Compound & Space group & System & Theory & Remark & Defect formation enthalpy ΔHf [eV] \\
\hline
C4HgN4S4Zn & P1, No. 1 & neutral N-site vacancy (V_N), supercell size: 28 atoms, reference: pure elements & LDA & doubtful: it includes the strain energy of another functional's geometry & 3.18 \\
Fe2LiN3Sr2 & C2/c, No. 15 & neutral N-site vacancy (V_N) (3-fold site), supercell size: 32 atoms, reference: pure elements & r²SCAN & doubtful: it includes the strain energy of another functional's geometry & 3.11 \\
AsIn2Sb & Pm, No. 6 & neutral In-site vacancy (V_In) (site 6 of 6), supercell size: 24 atoms, reference: pure elements & LDA & doubtful: it includes the strain energy of another functional's geometry & 3.25 \\
Hf4S5Se2Te & Cm, No. 8 & neutral Hf-site vacancy (V_Hf) (next to 3 S, 1 Se and 2 Te), supercell size: 24 atoms, reference: pure elements & OFR2 & doubtful: it includes the strain energy of another functional's geometry & 5.15 \\
Ge7Sn3 & I-4m2, No. 119 & neutral Sn-site vacancy (V_Sn) (next to 4 Sn), supercell of 30 atoms, under germanium-rich conditions & r²SCAN & - & 0.53 \\
Ti4GaGe7 & C2 & neutral Ga vacancy, 48-atom cell, from the pure elements & GGA-PBEsol & - & 1.39 \\
CaH4KRb & I4mm, No. 107 & neutral Ca-site vacancy (V_Ca), supercell size: 35 atoms, reference: pure elements & SCAN+rVV10 & doubtful: it includes the strain energy of another functional's geometry & 7.28 \\
I5InPb2 & Fmmm, No. 69 & neutral I interstitial (I_i), supercell size: 32 atoms, reference: pure elements & r²SCAN & - & 1.56 \\
Co3Mn5 & Cmmm, No. 65 & neutral antisite Mn on the Co sublattice (Mn_Co) (next to 2 Co and 10 Mn), supercell of 32 atoms, under manganese-rich conditions & GGA-PBEsol & doubtful: the cells may be in different spin or electronic states, so their differences needn't come from the stated change & 0.01 \\
Ba2Ga4PdPt3 & C222, No. 21 & neutral Ga-site vacancy (V_Ga) (site 2 of 3), supercell size: 30 atoms, reference: pure elements & HSE & doubtful: it includes the strain energy of another functional's geometry & 1.50 \\
GeSi4Sn & P3m1, No. 156 & neutral Si-site vacancy (V_Si) (site 7 of 8), supercell size: 36 atoms, reference: pure elements & LDA & doubtful: it includes the strain energy of another functional's geometry & 1.17 \\
ZnGa2O4 & Imma & neutral Ga vacancy (4-fold site), 28-atom cell, from the pure elements & r²SCAN+rVV10 & - & 9.09 \\
CaLaPTe & R3m, No. 160 & neutral antisite La on the Ca sublattice (La_Ca), supercell size: 28 atoms, reference: pure elements & GGA-PBEsol & doubtful & -0.50 \\
Nb3Ni5Sb5 & C2, No. 5 & neutral antisite Ni on the Sb sublattice (Ni_Sb) (site 2 of 3), supercell size: 26 atoms, reference: pure elements & r²SCAN & - & 3.82 \\
AsGa4InP4 & R3m, No. 160 & neutral antisite P on the Ga sublattice (P_Ga) (site 4 of 4), supercell size: 30 atoms, reference: pure elements & r²SCAN+D4 & - & 3.08 \\
IrOTi3 & I4/mcm, No. 140 & neutral O-site vacancy (V_O), supercell size: 30 atoms, reference: pure elements & MACE-MPA-0 (machine-learned potential) & - & 6.31 \\